Computed values

Q: What does SevenNet-l3i5 (machine-learned potential) give for InSiO3 (space group P-31m)?
A: The lowest optical phonon frequency at Γ (imaginary shown as negative) is 119.7 1/cm.

Task: estimate the BEEF-vdW result for an Au_{Ti} center in alpha-Ti (substitution level 1/36).
Answer: electronic density of states near the Fermi level (within about 0.4 eV) 1.344 states/eV per atom

Task: estimate the TM result for Rb2GeBr2I2 (space group I4/mmm, tetragonal) (remark: doubtful: it includes the strain energy of another functional's geometry).
Answer: enthalpy of formation -1.3 eV atom⁻¹

Q: What does DFT (PBEsol) give for a V_{In}^{0} center in ZrIn6 (space group Fm-3m, cubic) (28-atom simulation cell, In-rich chemical potentials)?
A: The formation energy E_f is 0.2 eV.

Q: What does DFT (PBEsol) give for the (0001) surface plane of LaY4 (space group R-3m, rhombohedral) (14.4 Å thick)?
A: The E_surf is 1.0 J m-2.

Q: What does BEEF-vdW give for a Pd_{Rh} center in Fe5RhPt2 (space group I4/mmm, tetragonal) (substitution level 1/4) (remark: doubtful: it includes the strain energy of another functional's geometry)?
A: The substitution energy E_sub is 0.0 eV.

Q: What does r2SCAN meta-GGA give for the (100) surface plane of ordered CdSn0.5Si0.5As2 (space group I-4, tetragonal) (12.0 Å thick)?
A: The ionisation energy is 5.0 eV.

Q: What does HSE06 hybrid DFT give for a neutral Rb-on-Ag antisite in RbAgF2 (space group R-3m) (28-atom cell)?
A: The calculated widest gap in the density of states around EF is 4.374 eV and the calculated electronic gap between occupied and empty levels is 4.374 eV.